Compound & Symmetry & Functional & Lowest optical phonon at the zone centre (negative if imaginary) [cm⁻¹] \\
\hline
Sn$_{2}$Rh & Fm-3m & DFT-PBEsol & 143.0 \\